Simulation summary

Crystal	Space group	Case	Functional	Result
zincblende zinc monoselenide	F-43m	Ta(Zn) defect	DD-RSH-CAM	shortest Ta–Se bond length, q = 0 2.50 Å; tantalum displacement from the lattice site in the 0 charge state 0.32 Å
wurtzite cadmium(II) selenide	-	Ta(Cd) defect	r²SCAN+rVV10	shortest Ta–Se bond length, q = +1 2.54 Å; tantalum displacement from the lattice site in the +1 charge state 0.03 Å
2H-molybdenum(IV) selenide	-	Ta(i) defect	r²SCAN+rVV10	shortest Ta–Se bond length, q = +2 2.58 Å; shortest Ta–Se bond length, q = -1 2.32 Å